Calculated properties

At the DFT (r2SCAN) level, Ba2Rh2Ge (space group C2/c) shows a Drude plasma frequency of 2.56 eV, an rms band velocity at the Fermi level of 3.01 ×10⁵ m/s, a ρλ of 25.5 ×10⁻¹⁶ Ω m², a lowest free-carrier plasma energy of 1.80 eV, a plasma frequency along the direction where it is highest of 3.18 eV and a resistivity × MFP along the best axis of 17.7 ×10⁻¹⁶ Ω m².

At the r2SCAN+rVV10 level, C8H8Ag2N6O11Zn (space group #2) shows a first-neighbor distance r(O–H) of 0.98 Å, a first-neighbor distance r(C–O) of 1.23 Å, a closest N–N contact distance of 1.31 Å, a first-neighbor distance r(C–N) of 1.34 Å, a first-neighbor distance r(Zn–O) of 2.01 Å and a first-neighbor distance r(Ag–N) of 2.14 Å.

At the r2SCAN+rVV10 level, K3Cu3Nb2Se8 (space group C2/c) shows an electron band mass of 4.20 m0.

At the DFT (r2SCAN) level, La3Ca2Ge3 (space group #193) shows a per-atom electron population of the occupied Ge(4p) states of 3.4 and a centroid of the occupied Ge 4p PDOS (EF = 0) of -1.46 eV.

According to DFT (r2SCAN), Sn2RuCoLa6 (space group #139) has a formation enthalpy of -0.52 eV per atom.

According to DFT (r2SCAN), OsCuTlO5 (space group #15) has a calculated energy gap of 0.00 eV.

At the DFT (r2SCAN) level, GaZn4Ca2Ge3 (space group #115) shows an electric field gradient Vzz at Ca of 1.08 ×10²¹ V/m², an EFG asymmetry parameter η at the Ca site of 0.42, an abs(CQ) for Ca of 1.06 MHz, a highest NQR transition frequency for Ca of 0.223 MHz, an electric field gradient Vzz at Ga of -9.10 ×10²¹ V/m² and an EFG asymmetry parameter η at the Ga site of 0.00.

At the DFT (r2SCAN) level, Ag4PtPd7 (space group #2) shows an average Bader volume of Pd of 15.6 Å³, an average Bader volume of Pt of 17.6 Å³ and an average Bader volume of Ag of 15.2 Å³.

According to DFT (r2SCAN), Ni2LaGe (space group #166) has an average Bader charge of La of 1.44 e, an average Bader charge of Ni of -0.51 e and an average Bader charge of Ge of -0.42 e.

According to r2SCAN+U, VTiNaCl6 (space group #15) has an electron band mass of 24.00 m0.

At the r2SCAN+U+rVV10 level, CoAsO4 (space group C2/m) shows an elastic constant C46 of -79.7 GPa.

According to DFT (r2SCAN), CuRhMg (space group #74) has an electric field gradient Vzz at Mg of 0.79 ×10²¹ V/m², an EFG asymmetry parameter η at the Mg site of 0.98, an abs(CQ) for Mg of 3.79 MHz, a highest NQR transition frequency for Mg of 1.00 MHz, an electric field gradient Vzz at Rh of -7.09 ×10²¹ V/m² and an EFG asymmetry parameter η at the Rh site of 0.01.

According to r2SCAN+U, FePtPaO6 (space group P-31c) has an atomic volume of 12.0 Å^3/atom.

At the r2SCAN+U+rVV10 level, Ti7Br16 (space group P21/c) shows a net magnetic moment μ of 0.17 Bohr magnetons per atom.

At the DFT (r2SCAN) level, ZnCoGe (space group #131) shows a per-atom electron population of the occupied Co(3d) states of 8.1, a centroid of the occupied Co 3d PDOS (EF = 0) of -2.05 eV, a per-atom electron population of the occupied Zn(3d) states of 9.9, a centroid of the occupied Zn 3d PDOS (EF = 0) of -7.77 eV, a per-atom electron population of the occupied Ge(4s) states of 1.6 and a centroid of the occupied Ge 4s PDOS (EF = 0) of -9.51 eV.

According to DFT (r2SCAN), CoNb4Ge (space group #124) has an average Bader volume of Nb of 16.4 Å³, an average Bader volume of Co of 14.5 Å³ and an average Bader volume of Ge of 18.0 Å³.

At the DFT (r2SCAN) level, RhPt3Ga2 (space group Pmc21) shows an unscreened Drude plasma energy of 3.31 eV, a minimum unscreened plasma energy over polarizations of 2.81 eV, a lowest plasmon energy ħω_pl of 21.06 eV, a plasmonic FOM (−Re ε/Im ε) at 633 nm of 0.19, a solar absorptance at zero transmittance of 39 % and a luminous transmittance of a 10 nm thick film of 22 %.

According to DFT (r2SCAN), Sr2P2TeO9 (space group P-1) has an energy above hull (E_hull) of 0.0 meV/atom, a cohesive energy per atom of 5.33 eV per atom, a mass per unit volume of 4.35 g/cc and a ΔEf with SOC of -2.598 eV per atom.

According to DFT (r2SCAN), Cr2LaSi2C (space group #123) has a centroid of the occupied Si 3p PDOS (EF = 0) of -3.38 eV, a per-atom electron population of the occupied C(2p) states of 3.2 and a centroid of the occupied C 2p PDOS (EF = 0) of -4.18 eV.

At the DFT (r2SCAN) level, TcThAsN (space group #129) shows a per-atom electron population of the occupied As(4s) states of 1.6, a centroid of the occupied As 4s PDOS (EF = 0) of -11.57 eV, a per-atom electron population of the occupied As(4p) states of 3.5, a centroid of the occupied As 4p PDOS (EF = 0) of -3.81 eV, a per-atom electron population of the occupied N(2p) states of 3.8 and a centroid of the occupied N 2p PDOS (EF = 0) of -2.71 eV.

At the r2SCAN+U level, MnFrHP3O10 (space group #5) shows an effective electron mass in the a direction of 0.58 m0 and a me*[010] of 0.58 m0.

At the r2SCAN+rVV10 level, C10H23NOZn (space group #2) shows an effective mass of holes at an angle of 6° to [01−1] of 3.8 m0 and an effective mass of holes at an angle of 18° to [1−1−1] of 30 m0.

According to DFT (r2SCAN), Pd4IrMg5 (space group #123) (remark: metallic, and in good metals electrons carry most of the heat) has a K/μ of 2.64, a longitudinal speed of sound of 4.64 km s⁻¹, a S-wave velocity VS of 2.33 km s⁻¹, a mean acoustic wave velocity of 2.61 km s⁻¹, a Debye temperature of 312 K and a minimum lattice thermal conductivity κ_min of 0.83 W m⁻¹ K⁻¹.

At the r2SCAN+U level, PuNiCeO6 (space group #163) shows an effective valence band density of states (300 K) of 1.4e+21 cm^-3, a spacing between the uppermost valence band and the next one of like spin of 0.00 eV and a depth of the opposite-spin valence-band top below the VBM of 0.86 eV.